Calculated properties

Measurements on RbI (Fm-3m) find a static permittivity of 4.94 (rock salt). When rock-salt RbI in Fm-3m is calculated with BLYP, the εs is 6.2.